Simulation summary

PBE gives TiWO₄ in Cmmm, #65 (+1.5% (001) biaxial strain, out-of-plane dimension fixed) a density of states within about 0.2 eV of the Fermi energy of 0.649 states/eV per atom, a strain energy per atom of 7.706 meV/atom and a ⟨σ_∥⟩ (tension positive) of 7.544 GPa.